DFT results

trirutile ZnTa₂O₆, at the r2SCAN+rVV10 geometry
functional: r2SCAN meta-GGA
high-frequency dielectric constant ε∞: 5.10

BaZnP2O7 in P-1
functional: DFT (PBE)
high-frequency dielectric constant ε∞: 2.94

LiMgVO₄ in Cmcm, #63
functional: r2SCAN+D3
high-frequency dielectric constant ε∞: 3.43

BaMnO₃ in P6₃mc, #186
functional: DFT (PBEsol)
high-frequency dielectric constant ε∞: 6.13